With vdW-DF2, we obtain for ScAgSn(11-20) surface (P-6m2, #187) (9.3 Å thick) a γ_surf of 0.7 J m-2.
Calculations on Cd2HgSeTe2 (Cmc21, #36) with Stillinger-Weber (force field) yield an atomic volume of 32 A^3/atom.